DFT results

amorphous SiO2 with 4.1 OH/nm², MoO2Cl2 adsorbed on a full inhibitor layer of trimethoxy(propyl)silane (bound by Si(nPr)(OMe)3 + H* → SiC5H13O2* + CH4O; 2.8 per nm²), less one molecule per cell,, lateral cell area: 1.45 nm² by transition-state theory on HSE06-D3(BJ)//r2SCAN+rVV10 (remark: not checked against measurements; one patch of a glass that a learned potential made; the slab has a lower form; with estimated vibrations) -> Arrhenius activation energy of molecular desorption at 400 °C 0.88 eV, log10 k_des (k_des in s⁻¹) for desorption of the intact molecule at 250 °C 9.1, log10 k_des (k_des in s⁻¹) for desorption of the intact molecule at 400 °C 11.0, log10 k_des (k_des in s⁻¹) for desorption of the intact molecule at 550 °C 12.2
Nb-doped β-Ga2O3 (C2/m, 8.33% of Ga sites substituted, 3.2×10²¹ cm⁻³), periodic supercell, dopant charge state q = 0, site next to 6 O, undoped r2SCAN cell parameters, site point group m, SOC not included by TASK on r2SCAN geometries (remark: not checked against measurements; dopant states pin the Fermi level, so the carrier count is an estimate) -> computed mean energy of the majority-spin Nb d level in the gap (above the valence band edge) 3.97 eV, computed bottom of the majority-spin Nb d level in the gap (above the valence band edge) 3.84 eV, computed top of the majority-spin Nb d level in the gap (above the valence band edge) 4.07 eV, filling of the majority-spin Nb d level in the gap 100 %, share on Nb of the majority-spin Nb d level in the gap 82 %
amorphous In-Ga-Zn-O (In:Ga:Zn = 4:1:1), Ga atom (bonded to 5 O; 3.91 Å from the defect) at an O vacancy holding two H (charge 0; as two H on metals; the missing O was bonded to 3 In and 1 Ga; nearest metals In at 2.2 Å, In at 2.2 Å, In at 2.2 Å, Ga at 2.3 Å and In at 3.1 Å) by DFT-r2SCAN (remark: not checked against measurements; a learned potential made the glass; with the core hole its sign may differ) -> initial-state Ga 1s core-level shift (CLS) from the mean Ga binding energy in the defect-free film 0.03 eV, ΔEB(Ga 1s, initial state) with respect to the same site in the defect-free cell -0.05 eV
initially clean diamond(100)-(2×1) with symmetric dimers after adsorption of 7.9 H atoms per nm², removal of one surface atom as CH4(g), lateral cell area of 1.01 nm² by r2SCAN+rVV10 (remark: not checked against measurements; an upper bound; r2SCAN+rVV10's magnetism here may be an artefact) -> lowest removal energy found among the sites, with any ligands supplied by the surface 9.46 eV
reaction CHCl3(g) → CHCl2(g) + Cl(g) by CCSD(T)//ωB97X-D3(BJ) (remark: not checked against measurements) -> BDE(0 K) 3.13 eV
amorphous In-Ga-Zn-O (In:Ga:Zn = 5:1:3), In atom (with a share of the trapped electrons; neighbours O at 2.11, 2.20, 2.20, 2.22 and 2.49 Å; nearest metal In at 2.84 Å; 2.12 Å from the defect) at an O vacancy (charge 0; the missing O was bonded to 3 In and 1 Ga; nearest metals In at 2.0 Å, In at 2.1 Å, In at 2.3 Å, Ga at 2.6 Å and In at 3.5 Å) by HSE06 on r2SCAN geometries (remark: such values missed their lab check, which had only other elements; a learned potential made the glass; it may ionize in a larger cell; the sign means little, as η is near 1) -> ¹¹⁵In nuclear quadrupole coupling constant (C_Q) -212 MHz, quadrupole asymmetry parameter η 0.85
clean Cu(111) surface, C atom (bonded to 2 H and 2 C; one of 2 alike) of intact adsorbed BuNH2, 1.14 nm⁻² coverage by r2SCAN on r2SCAN+rVV10 geometries (remark: the hole is probably overscreened in this small cell) -> Bader charge on C in the core-hole state, including the charge of the hole -1.09 e, screening electrons gained by the adsorbate with the core hole (Bader count, which overstates charge transfer) 0.33
vacuum-separated HfO2 (-111) slab containing 5 cation layers and constructed from the monoclinic structure (space group P21/c), adsorbate density 3 HCl/44 Å² on each face by r2SCAN+rVV10 (remark: not checked against measurements) -> surface formation energy (mean of both faces, relative to the crystal and free HCl at 0 K) -0.19 J/m2, energy measured from the monoclinic (P21/c) bulk and a reservoir of free HCl at 0 K -50.6 meV per cation, ΔE_ads per HCl vs. the bare slab (exothermic if negative) -1.532 eV